Computed values

Q: What does r2SCAN on HSE06 geometries give for a Zr_i center in Si-I (charge +2, spin 1, about C3v symmetry, nucleus: Si with 4 Si at 2.34 to 2.46 Å and 1 Zr at 2.85 Å, 2.85 Å from the atom with the most spin, mean of 3 alike)?
A: The Voronoi spin population of the atom is 0.125 electrons.